Computed values

[SevenNet-l3i5 (machine-learned potential)] GeSe2 (I-42d), S substituting for Se, 1 in 32: ΔE_sub = -0.05 eV